DFT results

rhombohedral perovskite lanthanum aluminum oxide, Ca dopant on an Al site; r2SCAN; calcium Bader net charge at a total defect charge of -1 1.47 e